Simulation summary

Calculations on the (100) facet of monoclinic Ni4ZnO5 in No. 12 (film thickness 4.3 Å) with r2SCAN meta-GGA (remark: not the ground state) yield a total magnetic moment per atom of 0.72 μB per atom. Calculations on the (110) facet of tetragonal Co4Pt5Cu in No. 123 (film thickness 7.6 Å) with r2SCAN+rVV10 yield a total magnetic moment per atom of 1.02 μB per atom. With r2SCAN meta-GGA, we obtain for the (0001) facet of rhombohedral MgFe6Ge4 in No. 166 (film thickness 13.0 Å) a total magnetic moment per atom of 1.39 μB per atom. Calculations on triclinic Lu4Sc2IrO12 in No. 1 with r2SCAN+D3(BJ) yield a total magnetic moment per atom of 0.16 μB per atom.